First-principles data

Task: estimate the B2GP-PLYP-D3(BJ)//ωB97X-D3(BJ) result for the capture of a free electron by vapor-phase Ta(NH2)5 with dissociation to Ta(NH2)4⁻ + NH2 (remark: not checked against measurements).
Answer: reaction threshold energy from thermochemistry at 0 K 3.82 eV

Task: estimate the PBE0-D3(BJ)//ωB97X-D3(BJ) result for the gas-phase dissociative electron attachment e⁻ + SnH3(NH2) → SnH2(NH2)⁻ + H (remark: not checked against measurements).
Answer: reaction threshold energy from thermochemistry at 0 K 1.25 eV

Q: What does CCSD(T)//ωB97X-D3(BJ) give for the gas-phase dissociative electron attachment e⁻ + InMeBr → InMe⁻ + Br (remark: not checked against measurements)?
A: The reaction threshold energy from thermochemistry at 0 K is 2.02 eV.

Q: What does r2SCAN-D4//ωB97X-D3(BJ) give for the gas-phase dissociative electron attachment e⁻ + WF3(NH2) → WF2(NH2) + F⁻ (remark: not checked against measurements; a ground state's spin is unsure)?
A: The reaction threshold energy from thermochemistry at 0 K is 2.02 eV.

Q: What does CCSD(T)//ωB97X-D3(BJ) give for the gas-phase reaction e + WH2F4 → WHF4 + H⁺ + 2e (remark: not checked against measurements)?
A: The reaction threshold energy from thermochemistry at 0 K is 15.69 eV.

Task: estimate the B2GP-PLYP-D3(BJ)//ωB97X-D3(BJ) result for the gas-phase dissociative electron attachment e⁻ + Mo(EtCp)(CO)2(NO) → Mo(EtCp)(CO)2⁻ + NO (remark: not checked against measurements).
Answer: reaction threshold energy from thermochemistry at 0 K 2.14 eV

Task: estimate the ωB97M-V//ωB97X-D3(BJ) result for the gas-phase dissociative ionization e⁻ + CuCl(NMe3) → Cu(NMe3) + Cl⁺ + 2 e⁻ (remark: not checked against measurements).
Answer: reaction threshold energy from thermochemistry at 0 K 18.02 eV

Task: estimate the ωB97M-V//ωB97X-D3(BJ) result for the capture of a free electron by vapor-phase Zn(OH)2 with dissociation to Zn(OH)⁻ + OH (remark: not checked against measurements).
Answer: reaction threshold energy from thermochemistry at 0 K 2.63 eV